First-principles data

With r²SCAN, we obtain for Mg2Sc2Y (Cmcm) (remark: metallic, and in good metals electrons carry most of the heat) a bulk over shear modulus of 2.26, a longitudinal sound speed of 5.07 km/s, a transverse sound speed of 2.67 km/s, a mean sound speed of 2.99 km/s, a Debye temperature of 302 K and a minimum lattice thermal conductivity of 0.67 W/(m K). Calculations on AuGeP (C2) with r²SCAN yield a bulk over shear modulus of 1.90, a longitudinal sound speed of 4.30 km/s, a transverse sound speed of 2.39 km/s, a mean sound speed of 2.66 km/s, a Debye temperature of 292 K and a minimum lattice thermal conductivity of 0.69 W/(m K).